At the DFT-HSE06 level, S on Si's site with added H near the interface of pseudomorphic Si0.75Ge0.25 on Si(001) (Si₀.₇₅Ge₀.₂₅ side of interface 1, d = 3.3 Å) (remark: one site in one model; this method missed its lab check) shows an isotropic Si-29 hyperfine coupling of the atom with the most spin (charge state 0) of -28.0 MHz.
According to DFT-r2SCAN, an In atom (bonded to 6 O; 3.29 Å from the defect) at interstitial H (charge -1; as H on metal; nearest metals In at 1.9 Å, In at 2.1 Å, In at 2.9 Å, In at 3.3 Å and In at 3.4 Å) in In₂O₃ in the amorphous phase (remark: not checked against measurements; a learned potential made the glass; usually not the lowest form at this charge; without the cell's charged background, about 0.2 eV higher per unit of positive charge; with the core hole its sign may differ) has an initial-state In 1s binding-energy shift (relative to its element's mean in the defect-free film) of -0.05 eV and an initial-state In 1s binding-energy shift (relative to the same atom without the defect) of 0.06 eV.
According to HSE06-D3(BJ)//r²SCAN+rVV10 with a CCSD(T) cluster correction, the reaction O-SiHCl2* + H2O2 → O-SiCl2(OH)* + H2O (oxidant's insertion; following O-H* + SiHCl3 → O-SiHCl2* + HCl; the grafted Si is bonded to one O of the surface) on hydroxylated α-cristobalite SiO₂(101) (single silanols, 4.9 OH/nm²) (A_cell = 1.63 nm²) (remark: not checked against measurements) has an adsorption energy before reaction (negative if bound) of -0.68 eV, a reaction energy (from the separated reactants to the separated products) of -5.03 eV, a reaction energy (from the separated reactants to the adsorbed products, before desorption) of -5.15 eV and a desorption energy of the gaseous product of 0.12 eV.
At the DFT-HSE06 level, Co replacing B in cubic BN (net spin moment: 2 μB for charge 0, 3 μB for charge -1) (remark: such values missed their lab check) shows a relaxation energy (charge 0, from the geometry of charge -1) of 0.51 eV, a Huang Rhys factor (charge 0, from the geometry of charge -1) of 5.3, an effective phonon energy (charge 0, along the 0/-1 configuration coordinate) of 82 meV, a relaxation energy (charge -1, from the geometry of charge 0) of 0.55 eV, a Huang Rhys factor (charge -1, from the geometry of charge 0) of 5.6 and an effective phonon energy (charge -1, along the 0/-1 configuration coordinate) of 86 meV.
At the r²SCAN+rVV10 level, the band of the C-H stretch of CH3 bonded to C (one mode per cell) at the reacting site after the step Pt(MeCp)Me3 → Pt(MeCp)Me2* + Me* on uncovered (110) face of molybdenum (1.1 nm² per periodic cell) (remark: other bonds also changed, which the equation doesn't show; the product may have lower forms) shows a mean length of the stretching bonds of 1.096 Å and a Cartesian force constant between the bond's two atoms (along the bond) of 29.2 eV/Å².
At the ωB97M-V//ωB97X-D3(BJ) level, the gas-phase reaction MoO2(acac)2 + SiH3NHSiH3 → MoO(N(SiH3)2)(acac)2(OH) (second reactant: a molecular model of an imide bridge; surface modeled: silicon nitride; acac: acetylacetonate) (remark: not checked against measurements) shows a reaction enthalpy at 298 K of 34.8 kJ/mol, a Gibbs energy of reaction at 100 °C and 1 bar of 108.5 kJ/mol, a Gibbs energy of reaction at 200 °C and 1 bar of 128.3 kJ/mol, a Gibbs energy of reaction at 300 °C and 1 bar of 147.9 kJ/mol and a Gibbs energy of reaction at 400 °C and 1 bar of 167.3 kJ/mol.
At the HSE06 (partly with r²SCAN force constants) + T-matrix and Boltzmann transport level, Ta on Al's site in zinc-blende AlP in F-43m (charge +2, no free-carrier scattering) (remark: the same calculation in r2SCAN missed its lab check on dopants that give free carriers; the defect's scattering is probably a little low; from a small supercell, whose images affect the defect strongly) shows a threshold defect concentration (lowering the lattice thermal conductivity at 300 K by 10%) of 1.3e+18 cm⁻³ and a threshold defect concentration (lowering the lattice thermal conductivity at 300 K by 50%) of 3.1e+19 cm⁻³.
According to r²SCAN+rVV10, the reaction Si-H + HCl → Si-Cl + H2 of one molecule with one Si-H bond in amorphous Si:H at 10 at.% H concentration (cell composition H₁₂Si₁₀₈) (at one 1.49 Å bond picked as typical, with the attacked Si bonded to 2 H and 2 Si, and the leaving H to 1 Si, at the transition state) (remark: a learned potential made the glass) has a Bader charge of the attacked Si of 0.64 e, a Bader charge of the leaving H of -0.26 e, a Bader charge of the molecule's Cl of -0.67 e and a Bader charge of the transferred H of 0.18 e.
At the r²SCAN with semicore states level, a Zn atom (bonded to 5 O at 1.95 to 2.46 Å) in a-In-Zn-O (cation ratio In:Zn = 1:2) (pristine, quenched model 7) (remark: such values missed their lab check; a learned potential made the glass) shows a quadrupole coupling C_Q of ⁶⁷Zn of 17.1 MHz.
At the DFT-HSE06 level, Si replacing Hf next to N at an interstitial site in monoclinic HfO₂ (charge +2, spin 1/2, about C1 symmetry, nucleus: O with 3 Hf at 2.05 to 2.13 Å, 2.51 Å from the atom with the most spin) (remark: the sign means little, as η is near 1) shows a quadrupole coupling eQVzz/h of ¹⁷O of 0.47 MHz and a field-gradient asymmetry η of 1.
At the TASK level, Si substituting for Al near the a-Al₂O₃/a-InGa₃Zn₂O₈ interface (4-coordinated site (all O) in amorphous Al₂O₃, 0.3 Å away from interface 2) (remark: one site in one model; shallow levels aren't counted) shows a stable charge across the gap of amorphous InGa3Zn2O8 of 1 e.
According to TASK on r²SCAN geometries, GaSb (F-43m) with Ca on 3.12% of the Ga sites (5.5×10²⁰ cm⁻³) (periodic array of neutral dopants, at the undoped r2SCAN+rVV10 lattice, site symmetry 3m, no spin-orbit coupling) (remark: not checked against measurements; another form is close in energy, and other methods may prefer it) has a Fermi level below the valence band edge of 0.220 eV and a Fermi level below the conduction band edge of 1.104 eV.
According to ωB97M-V/SMD//B3LYP-D4, TS-4 in the aqueous HF₂⁻ etching of SiCN, modelled as Si-N bond cleavage in the SiF₃-NHSi(CH₃)₃ cluster (3 further explicit waters, etchant at 1 mol/L, associative path; at this point: Si-N breaks and H transfer) has a Si-N Wiberg bond order (bond to the leaving group) of 0.04, an intrinsic atomic orbital charge on the central Si of 2.04 e and an intrinsic atomic orbital charge on the leaving N of -1.01 e.
At the DFT-r2SCAN level, an O atom (bonded to 1 Ga and 3 Zn; 2.74 Å from the defect) at interstitial H (charge -1; as H on metal; nearest metals Zn at 1.6 Å, Zn at 1.8 Å, Zn at 2.7 Å, Zn at 3.0 Å and Ga at 3.1 Å) in amorphous In-Ga-Zn-O (In:Ga:Zn = 1:1:4) (remark: such values missed their lab check; a learned potential made the glass; usually not the lowest form at this charge) shows a quadrupole coupling C_Q of ¹⁷O of -2.79 MHz and a field-gradient asymmetry η of 0.84.
At the rev-vdW-DF2 level, the dissociation of adsorbed HCOOH into adsorbed COOH and H on Ir(111) with 1.9 preadsorbed Cp ligands per nm² (slab cell with a surface area of 1.61 nm²) (remark: this method missed its lab check on clean surfaces' barriers; the layer has a lower arrangement that the search missed) shows an activation barrier from the adsorbed reactant of 0.48 eV and a reverse activation barrier from the separately adsorbed products of 1.34 eV.
At the transition-state theory with Eckart tunneling on PW6B95-D3(BJ)//ωB97X-D3(BJ) level, Rh(Me-amd)(CO)₂(g) + O(g) → Rh(CH₃NC(CH₂)NCH₃)(CO)₂(g) + OH(g) (Me-amd: N,N'-dimethylacetamidinate) (remark: not checked against measurements; overstated, as the saddle lies below the reactants) shows a log10 of the rate constant in cm³ molecule⁻¹ s⁻¹ (100 °C, high-pressure limit) of -9.9, a log10 of the rate constant in cm³ molecule⁻¹ s⁻¹ (200 °C, high-pressure limit) of -10.5, a log10 of the rate constant in cm³ molecule⁻¹ s⁻¹ (300 °C, high-pressure limit) of -11.0 and a log10 of the rate constant in cm³ molecule⁻¹ s⁻¹ (400 °C, high-pressure limit) of -11.3.
According to r²SCAN+rVV10, the band of the O-H stretch of hydrogen-bonded OH bonded to three Al (one mode per cell) at the reacting site after the step O-SiMe3* + AlMe3 → O-AlMe2* + SiMe4 (earlier: SiMe3(NMe2) binds at O-H and loses NMe2 as HNMe2) on hydroxylated α-Al₂O₃(0001) (15.3 bridging OH/nm²) (1.4 nm² per periodic cell) (remark: such values missed their lab check in r2SCAN+rVV10; the product may have lower forms) has a harmonic wavenumber of 3257 cm-1 and a harmonic wavenumber with D in place of H of 2372 cm-1.
At the PBE0-D3(BJ)//ωB97X-D3(BJ) level, the gas-phase protolysis Ti(N(CH3)2)3Cp + CH3OH → Ti(N(CH3)2)3(CH3O) + CpH (remark: the same calculation in ωB97M-V missed its lab check on activation energies; part of the path wasn't followed, so the barrier may be higher) shows an activation enthalpy at 298 K (from separated reactants, singlet path) of 52.6 kJ/mol.
At the PBEsol ΔSCF on HSE06 geometries level, an O atom (bonded to 2 Si at 1.62 to 1.63 Å with an angle of 168°; 2.2 Å from the defect's centre; 3.1 Å into the amorphous SiO2 from the interface) at an O vacancy (charge 0; 1.0 Å into the amorphous SiO2 from the interface) in a stack of SiO₂ layer on the (111) surface of silicon (remark: atoms' shifts narrowly missed their lab check; one small model of the interface) shows a core-level O 1s binding-energy shift (relative to the mean line inside the amorphous SiO2 without the defect) of -0.36 eV, an initial-state part of the O 1s shift (relative to the mean line inside the amorphous SiO2 without the defect) of 0.24 eV and a final-state (screening) part of the O 1s shift (relative to the mean line inside the amorphous SiO2 without the defect) of -0.60 eV.
At the binary-encounter-Bethe (BEB) theory on G0W0 levels//ωB97X-D3(BJ) level, gaseous Ta(OH) (name: hydroxotantalum) (remark: not checked against measurements) shows a total electron-impact ionization cross section at 50 eV of 9.43 Å², a total electron-impact ionization cross section at 70 eV of 9.31 Å², a total electron-impact ionization cross section at 100 eV of 8.68 Å², a total electron-impact ionization cross section at 200 eV of 6.61 Å², a total electron-impact ionization cross section at 500 eV of 3.82 Å² and a total electron-impact ionization cross section at 1000 eV of 2.30 Å².
At the DFT-r2SCAN level, an In atom (bonded to 5 O; 2.83 Å from the defect) at interstitial H (charge +1; as a hydroxyl; nearest metals Zn at 2.5 Å, Zn at 2.6 Å, Zn at 2.6 Å, In at 2.6 Å and In at 2.8 Å) in amorphous In-Zn oxide (In:Zn = 1:1) (remark: such values missed their lab check, which had only other elements; a learned potential made the glass; the sign means little, as η is near 1) shows a quadrupole coupling C_Q of ¹¹⁵In of -252 MHz and a field-gradient asymmetry η of 0.98.
According to PW6B95-D3(BJ)//ωB97X-D3(BJ), the protonolysis reaction TaF₅(g) + HBr(g) → TaBrF₄(g) + HF(g) (remark: the same calculation in ωB97M-V missed its lab check on activation energies; the saddle lies below the separated products) has an activation enthalpy at 298 K (from separated reactants, singlet path) of 22.1 kJ/mol.
According to rev-vdW-DF2, the reaction NH* + O* → OH* + N* on Al-terminated D023-ZrAl3(110) (remark: this method missed its lab check) has an activation barrier from the separately adsorbed reactants of 1.37 eV.
At the rev-vdW-DF2 level, the reaction CH3Br* → CH3* + Br* on Si/Ti-terminated C54-TiSi2(131) (axes a < b < c) (remark: not checked against measurements) shows a reaction energy (each species adsorbed separately) of -1.73 eV.
According to DFT-PBEsol, diffusion of the interstitial H along the coincidence interface of Al3Sc(111) with N-terminated TiN(111) (1:4 lattice match, 0° rotation, strains of -3.4% and -3.4% in TiN) (remark: the same calculation in r2SCAN missed its lab check; an idealized interface) has a migration barrier (along [10-1]) of 0.63 eV, a migration barrier (along [-12-1]) of 0.63 eV, a migration barrier in the easiest direction minus the bulk's of 0.43 eV and a migration barrier in the easiest direction minus the bulk's, plus the segregation energy of -0.34 eV.
According to rev-vdW-DF2, an ordered monolayer of the sulfonic acid C12H26O3S (R-SO3H → RSO3* + H*, R = dodecyl, H* on a surface anion) on clean rutile TiO₂(110) (Γ = 2.61 molecules nm⁻², 1/cell) (remark: this kind of calculation missed its lab check; sensitive to the slab's thickness; such changes were mostly too negative) has a change in work function on coating (the step in the vacuum level, with no band bending) of -0.69 eV.
At the transition-state theory on rev-vdW-DF2 with r²SCAN+rVV10's prefactor level, a single Na adatom on bare TiN(100) (remark: the same calculation in r2SCAN+rVV10 missed its lab check on barriers; the program warned about an electronic state) shows a rate per path of hopping in the easiest direction (25 °C) of 5.8e+10 s⁻¹.
According to DFT-r2SCAN, interstitial H near the Al₂O₃/Ge(001) interface (1.8 Å into the amorphous Al2O3 from interface 1, the upper (001) face of Ge against Al2O3, bonded to 1 O at charge +1, bonded to 1 O at charge -1, Fermi level at the VBM of Ge, against H2 molecules) (remark: one site in one model; not checked against measurements) has a formation energy (charge +1) of -0.66 eV.
At the PBEsol ΔSCF on HSE06 geometries level, an O atom (bonded to 3 Si at 1.75 to 1.80 Å; 4.4 Å from the defect's centre; 2.8 Å into the amorphous SiO2 from the interface) at an O vacancy (charge +2; 5.4 Å into the amorphous SiO2 from the interface) in a stack of SiO2 on 4H-SiC(1-100) (remark: atoms' shifts narrowly missed their lab check; one small model of the interface) shows a core-level O 1s binding-energy shift (relative to the mean line inside the amorphous SiO2 without the defect) of 2.75 eV, an initial-state part of the O 1s shift (relative to the mean line inside the amorphous SiO2 without the defect) of 3.24 eV and a final-state (screening) part of the O 1s shift (relative to the mean line inside the amorphous SiO2 without the defect) of -0.49 eV.
According to HSE06-D3(BJ)//r²SCAN+rVV10, the etch step (*Si)(*SiH)2SiH + H2O(g) + NH3(g) → (*Si)(*SiH)2Si(OH) + H2(g) + NH3(g) (H2O replacing H, with NH3 as the proton's relay) on Si(110) surface with each topmost Si atom bonded to one H atom (A_cell = 1.25 nm²) (remark: r2SCAN+rVV10 missed its lab check on barriers) has an activation barrier (from the adsorbed state) of 1.04 eV, a transition-state energy (relative to the separated reactants) of 0.47 eV and a reverse barrier (from an intermediate) of 1.22 eV.
At the rev-vdW-DF2 level, the band of the symmetric C-H stretch of CH3 bonded to N (6 modes per cell) at the reacting site after the step C-H* + Hf(NMe2)4 → C-Hf(NMe2)3* + HNMe2 on diamond C(111):H surface (one H per top-layer C) (0.9 nm² per periodic cell) (remark: not checked against measurements; the product may have lower forms) shows an infrared intensity (per cell, field normal to the surface) of 16 km/mol.
At the binary-encounter-Bethe (BEB) theory on Hartree-Fock orbitals with an ωB97M-V threshold level, gaseous AsH(OMe) (name: hydrido(methoxo)arsenic) (remark: this method missed its lab check) shows a peak total electron-impact ionization cross section of 8.38 Å².